At the r²SCAN molecular dynamics level, the recoil ejection of SiCl from the surface of Si(110), with one H on each top Si atom, then modified (added HCl: 0.8 per nm²) (kick along the outward normal to the group SiCl as a whole, which has 3 Si-Si bonds to the surface and whose Si lies 2.59 Å below the highest atom, 1.25 nm² cell at 0 K, one trajectory after a recoil of 10.49 eV) shows a force pulling the SiCl back (at 120.4 fs) of 0.44 eV/Å and a force pulling the SiCl back (at 182 fs) of 0.14 eV/Å.